First-principles data

Compound	Theory	Remark	Result
amorphous Si0.9Sc0.1O1.95 on ML WS2	r2SCAN with hybrid band edges	a learned potential made the glass; this method failed its lab check	electron injection barrier 2.662 eV; hole injection barrier 4.376 eV
NiSi2/InP (110) interface	r2SCAN with HSE06 band edges	this method failed a lab check: a barrier's change between two contacts on one III–V crystal; this method failed a lab check: a barrier's change between two nitrides or other such compounds on Si or Ge	electron barrier height 0.37 eV; hole barrier height 0.97 eV